Q: What does r²SCAN give for the platinum tin antimonide Pt₄SnSb₃ (space group Pmm2)?
A: The partial DOS of Pt 5d states at E_F per eV and Pt atom is 0.27, the partial DOS of Sn 5s states at E_F per eV and Sn atom is 0.12, the partial DOS of Sn 5p states at E_F per eV and Sn atom is 0.26, the partial DOS of Sb 5s states at E_F per eV and Sb atom is 0.075 and the partial DOS of Sb 5p states at E_F per eV and Sb atom is 0.36.

Task: estimate the r²SCAN result for the gadolinium ruthenium oxide Gd₂RuO₆ (space group C2/c).
Answer: number of electrons in occupied 5d states per Gd atom 1.1, centroid of the occupied Gd 5d PDOS (E_VBM = 0) -3.14 eV, number of electrons in occupied 4f states per Gd atom 7.1, centroid of the occupied Gd 4f PDOS (E_VBM = 0) -2.78 eV, number of electrons in occupied 4d states per Ru atom 5.4 and centroid of the occupied Ru 4d PDOS (E_VBM = 0) -5.23 eV